First-principles data

[r²SCAN+rVV10] GaGeAsS [P3m1]: minimum gallium–sulfur bond distance d_min = 2.36 Å, minimum germanium–arsenic bond distance d_min = 2.42 Å
[r2SCAN] intermetallic Zr9Mo4Rh [P63/mmc]: minimum zirconium–rhodium bond distance d_min = 2.66 Å, minimum Mo–Mo interatomic distance = 2.70 Å, minimum zirconium–molybdenum bond distance d_min = 2.91 Å
[r²SCAN+rVV10] strontium yttrium osmium bromide SrY6OsBr12 [R-3]: minimum yttrium–osmium bond distance d_min = 2.67 Å, minimum yttrium–bromine bond distance d_min = 2.90 Å, minimum strontium–bromine bond distance d_min = 3.03 Å
[r2SCAN] intermetallic LaHfPd2 [P4/mmm]: minimum hafnium–palladium bond distance d_min = 2.79 Å, minimum lanthanum–palladium bond distance d_min = 3.30 Å
[r2SCAN] strontium calcium silicide Sr2Ca3Si4 [P21/c]: minimum Si–Si interatomic distance = 2.37 Å, minimum calcium–silicon bond distance d_min = 3.04 Å, minimum strontium–silicon bond distance d_min = 3.24 Å
[r2SCAN] KSr2Ta3O10 [P4/mmm]: minimum tantalum–oxygen bond distance d_min = 1.77 Å, minimum strontium–oxygen bond distance d_min = 2.61 Å, minimum potassium–oxygen bond distance d_min = 3.13 Å
[r2SCAN] TlTa3O6(SeO3)2 [P-3m1]: minimum selenium–oxygen bond distance d_min = 1.72 Å, minimum tantalum–oxygen bond distance d_min = 1.88 Å, minimum thallium–oxygen bond distance d_min = 3.23 Å
[r2SCAN] Y6SeS5 [C2/m]: minimum yttrium–sulfur bond distance d_min = 2.69 Å, minimum yttrium–selenium bond distance d_min = 2.88 Å